{"compound": "amorphous Si3N4 with 4.3 NH2 and 4.3 NH per nm²", "system": "reaction N-H* + SiMe3(NHSiMe3) → N-SiMe3* + SiMe3(NH2) (SiMe3(NHSiMe3) = hexamethyldisilazane), 1.16 nm² cell, gas at 10 Pa", "method": "transition-state theory on optB88-vdW//r2SCAN+rVV10", "remark": "r2SCAN+rVV10 missed its lab check on sticking probabilities; its edge-sharing tetrahedra may be unusually reactive; one patch of a glass that a learned potential made; the slab has a lower form", "log10 of the site-normalised net rate (s⁻¹) at 150 °C, parallel reactions not considered": -10.6, "log10 of the site-normalised net rate (s⁻¹) at 250 °C, parallel reactions not considered": -9.0, "log10 of the site-normalised net rate (s⁻¹) at 350 °C, parallel reactions not considered": -7.8, "log10 of the site-normalised net rate (s⁻¹) at 450 °C, parallel reactions not considered": -7.0}
{"compound": "methylated amorphous SiO2 with 2.8 × 10¹⁴ Si-CH3/cm² and 1.4 × 10¹⁴ OH/cm² (SiOCH model)", "system": "reaction O-H* + Ru(EtCp)2 → O-Ru(EtCp)* + EtCpH (Ru(EtCp)2 = bis(ethylcyclopentadienyl)ruthenium) at a full inhibitor layer of 1,3-diisopropylimidazol-2-ylidene (bound by IiPr + H* → C9H17N2*; 0.7 per nm²), 1.45 nm² periodic slab, gas held at 10 Pa", "method": "transition-state theory on optB88-vdW//r2SCAN+rVV10", "remark": "not checked against measurements; one patch of a glass that a learned potential made; the slab may have a lower form; with estimated vibrations", "log10 of the site-normalised net rate (s⁻¹) at 150 °C, parallel reactions not considered": -23.8, "log10 of the site-normalised net rate (s⁻¹) at 250 °C, parallel reactions not considered": -18.4, "log10 of the site-normalised net rate (s⁻¹) at 350 °C, parallel reactions not considered": -14.9}
{"compound": "amorphous Al2O3 with 7.2 OH per nm²", "system": "reaction MoCl5 → MoCl4* + Cl* at a full inhibitor layer of butanoic acid (bound by nPrCOOH + OH* → C4H7O2* + H2O; 4.5 per nm²), less one molecule per cell,, 1.11 nm² cell, gas at 10 Pa", "method": "transition-state theory on optB88-vdW//r2SCAN+rVV10", "remark": "not checked against measurements; no saddle was found; one patch of a glass that a learned potential made; the product can fall back, so it assumes a further step that takes 1 s; the products lie above the transition state; the reference layer relaxed to a lower form; the slab has a lower form; with estimated vibrations", "log10 of the site-normalised net rate (s⁻¹) at 250 °C, parallel reactions not considered": -12.7, "log10 of the site-normalised net rate (s⁻¹) at 400 °C, parallel reactions not considered": -11.4, "log10 of the site-normalised net rate (s⁻¹) at 550 °C, parallel reactions not considered": -11.8}
{"compound": "bare W(110)", "system": "reaction MoF6 → MoF4* + F* + F* (in which further bonds part too), 1.13 nm² cell, gas at 10 Pa", "method": "transition-state theory on optB88-vdW//r2SCAN+rVV10", "remark": "r2SCAN+rVV10 missed its lab check on sticking probabilities; a higher saddle may lie on the way; a structure isn't fully relaxed; its electronic state is in doubt; other bonds change too; the saddle may be that of another motion; with estimated vibrations", "log10 of the site-normalised net rate (s⁻¹) at 150 °C, parallel reactions not considered": 4.2, "log10 of the site-normalised net rate (s⁻¹) at 250 °C, parallel reactions not considered": 4.2, "log10 of the site-normalised net rate (s⁻¹) at 350 °C, parallel reactions not considered": 4.2, "log10 of the site-normalised net rate (s⁻¹) at 450 °C, parallel reactions not considered": 4.1}
{"compound": "bare (100) face of TiN", "system": "reaction [C4H9S]* + MoOCl4 → Cl* + [C4H9S]MoOCl3 at a full inhibitor layer of butanethiol (bound by BuSH → C4H9S* + ½ H2; 5.6 per nm²), 1.78 nm² periodic slab, gas held at 10 Pa", "method": "transition-state theory on optB88-vdW//r2SCAN+rVV10", "remark": "not checked against measurements; from a constrained structure, not a true saddle; in the adsorbed product the ligand only bridges to the surface; its electronic state is in doubt; other bonds change too; the adsorbed precursor is ionized, so this holds only at about one per cell; the products lie above the transition state; the reference layer relaxed to a lower form; the top may be a constrained point on the way into the layer; with estimated vibrations", "log10 of the site-normalised net rate (s⁻¹) at 250 °C, parallel reactions not considered": -11.3, "log10 of the site-normalised net rate (s⁻¹) at 400 °C, parallel reactions not considered": -9.2, "log10 of the site-normalised net rate (s⁻¹) at 550 °C, parallel reactions not considered": -7.9}
{"compound": "bare Ru(0001)", "system": "reaction Ru(EtCp)2 → C14H17Ru* + H* (by C-H scission; Ru(EtCp)2 = bis(ethylcyclopentadienyl)ruthenium) at a full inhibitor layer of hexamethyldisilazane (bound by SiMe3(NHSiMe3) → Si2C6H18N* + ½ H2; 1.9 per nm²), less one molecule per cell,, 1.57 nm² cell, gas at 10 Pa", "method": "transition-state theory on rev-vdW-DF2//r2SCAN+rVV10", "remark": "not checked against measurements; a higher saddle may lie on the way; assumes that the H is carried off; other bonds change too; with estimated vibrations", "log10 of the site-normalised net rate (s⁻¹) at 150 °C, parallel reactions not considered": 4.2, "log10 of the site-normalised net rate (s⁻¹) at 250 °C, parallel reactions not considered": 4.1, "log10 of the site-normalised net rate (s⁻¹) at 350 °C, parallel reactions not considered": 4.1}
{"compound": "bare Mo(110) slab", "system": "reaction Mo(PhEt)2 → Mo(PhEt)* + PhEt* (Mo(PhEt)2 = bis(ethylbenzene)molybdenum) at a full inhibitor layer of pyridine (bound by pyridine → C5H4N* + ½ H2; 4.6 per nm²), less one molecule per cell,, 1.54 nm² periodic slab, gas held at 10 Pa", "method": "transition-state theory on rev-vdW-DF2//r2SCAN+rVV10", "remark": "not checked against measurements; a structure isn't fully relaxed; from a constrained structure, not a true saddle; the final products' energy is unknown; with estimated vibrations", "log10 of the site-normalised net rate (s⁻¹) at 150 °C, parallel reactions not considered": -54.2, "log10 of the site-normalised net rate (s⁻¹) at 250 °C, parallel reactions not considered": -44.0, "log10 of the site-normalised net rate (s⁻¹) at 350 °C, parallel reactions not considered": -37.1}
{"compound": "bare Cu(111) slab", "system": "reaction Mo(NMe2)4 → C8H23MoN4* + H* (by C-H scission; Mo(NMe2)4 = tetrakis(dimethylamido)molybdenum), 0.88 nm² periodic slab, gas held at 10 Pa", "method": "transition-state theory on r2SCAN+rVV10", "remark": "this method missed its lab check on sticking probabilities; assumes that the H is carried off; crowded by its periodic images; with estimated vibrations", "log10 of the site-normalised net rate (s⁻¹) at 150 °C, parallel reactions not considered": 4.2, "log10 of the site-normalised net rate (s⁻¹) at 250 °C, parallel reactions not considered": 4.1, "log10 of the site-normalised net rate (s⁻¹) at 350 °C, parallel reactions not considered": 4.1, "log10 of the site-normalised net rate (s⁻¹) at 450 °C, parallel reactions not considered": 3.8}
{"compound": "hydroxylated monoclinic ZrO2(-111), with 4.5 bridging OH per nm², carrying the product of O-H* + RuO4 → O-RuO3(OH)*", "system": "reaction RuO3(OH)* + H2 → RuHO3* + H2O, 1.33 nm² periodic slab, gas held at 10 Pa", "method": "transition-state theory on r2SCAN+rVV10", "remark": "not checked against measurements; with estimated vibrations", "log10 of the site-normalised net rate (s⁻¹) at 150 °C, parallel reactions not considered": -10.8, "log10 of the site-normalised net rate (s⁻¹) at 250 °C, parallel reactions not considered": -8.2, "log10 of the site-normalised net rate (s⁻¹) at 350 °C, parallel reactions not considered": -6.4, "log10 of the site-normalised net rate (s⁻¹) at 450 °C, parallel reactions not considered": -5.1}
{"compound": "amorphous HfO2 surface with an OH density of 6.7 nm⁻²", "system": "reaction Hf(NMe2)4 → HfC8H24N4(H)* (in which the surface's O-H bond parts, with what it took from the surface in brackets; Hf(NMe2)4 = tetrakis(dimethylamido)hafnium) at a full inhibitor layer of methoxytrimethylsilane (bound by SiMe3(OMe) + H* → SiC3H9* + CH4O; 2.5 per nm²), 1.19 nm² periodic slab, gas held at 10 Pa", "method": "transition-state theory on r2SCAN+rVV10", "remark": "not checked against measurements; a product has no bond to the surface, and might desorb; an unconfirmed saddle; one patch of a glass that a learned potential made; the product can fall back, so it assumes a further step that takes 1 s; with estimated vibrations", "log10 of the site-normalised net rate (s⁻¹) at 150 °C, parallel reactions not considered": -13.6, "log10 of the site-normalised net rate (s⁻¹) at 250 °C, parallel reactions not considered": -15.0, "log10 of the site-normalised net rate (s⁻¹) at 350 °C, parallel reactions not considered": -15.9}